Calculated properties

Q: What does DFT-HSE06 give for AlAgGeO₄ (space group C2)?
A: The energy relative to the I-4 order with 100% unlike pairs is 21.27 meV/atom.

Task: estimate the PBE0 result for SnCdNaKS₄ (space group C2) (remark: doubtful: it includes the strain energy of another functional's geometry).
Answer: energy relative to the I-4 order with 100% unlike pairs 99.80 meV/atom